the gas-phase reaction Al(CH3CH(CH3)O)(CH3)2 + cyclo[OSiH2OSiH2] → Al(OSiH2OSiH2CH3)(CH3CH(CH3)O)(CH3) (second reactant: a molecular model of a siloxane ring of two Si; surface modeled: silica) was studied in ωB97X-D3(BJ), where its length of the first reactant's aluminum–carbon bond undergoing reaction equals 1.95 angstrom, its first-reactant Mayer bond order for the Al–C bond that undergoes reaction equals 1.08, its Hirshfeld charge q_Al in reactant 1 equals 0.61 e, its length of the reacting Si–O bond in the second reactant equals 1.68 angstrom, its Si–O Mayer bond order in the second reactant (reacting bond) equals 1.06 and its partial atomic charge (Hirshfeld) on the reacting silicon of the second reactant equals 0.5 e.

Within r²SCAN+rVV10//rev-vdW-DF2, the dissociation of SiIN(C(CH3)(NCH(CH3)2))(CH(CH3)2)* into SiN(C(CH3)(NCH(CH3)2))(CH(CH3)2)* and I* on Co/Si-terminated CoSi(100) (remark: the same calculation in rev-vdW-DF2 missed its lab check; the slab's lower magnetic state isn't used) is found to have a reaction barrier measured from the adsorbed reactant of 0.17 eV.

Within transition-state theory on optB88-vdW//r²SCAN+rVV10, the reaction Hf(NMe2)4 → Hf(NMe2)3* + NMe2* (Hf(NMe2)4 = tetrakis(dimethylamido)hafnium) at a full inhibitor layer of butylphosphonic acid (bound by BuPO3H2 → PC4H10O3* + H*; 3.8 per nm²) on bare C54-phase TiSi2(001) (lateral cell area 1.57 nm², under 10 Pa of gas) (remark: not checked against measurements; from a constrained structure, not a true saddle; other bonds change too; the slab has a lower form; the top may be a constrained point on the way into the layer; with estimated vibrations) is found to have a log10 of the net rate per site in s⁻¹ at 150 °C, ignoring competing reactions of -20.2, a log10 of the net rate per site in s⁻¹ at 250 °C, ignoring competing reactions of -17.7 and a log10 of the net rate per site in s⁻¹ at 350 °C, ignoring competing reactions of -16.0.

Within r²SCAN-D4//ωB97X-D3(BJ), the gas-phase ion-pair formation e⁻ + BH2(OiPr) → BH2⁻ + OiPr⁺ (rearranged) + e⁻ (remark: not checked against measurements; a ground state's spin is unsure) is found to have a thermochemical threshold E_th(0 K) of 10.95 eV.